Calculated properties

Formula; Space group; Method; Energy separation to the next valence band of the same spin [eV]
rhombohedral TiCr3GaSe8; R3m, No. 160; DFT-r2SCAN; 0.00